At the r2SCAN shifted to the HSE06 gap level, K<sub>2</sub>ScF<sub>5</sub> (C2/m, No. 12) shows an onset of direct absorption at 1 per μm of 9.30 eV, a calculated onset above band gap of 0.05 eV, an onset of direct absorption at 10 per μm of 9.69 eV, a direct absorption at 589 nm of 0.00 per μm and an efficiency of an ideal solar cell 0.5 μm thick by direct absorption of 0.0 %.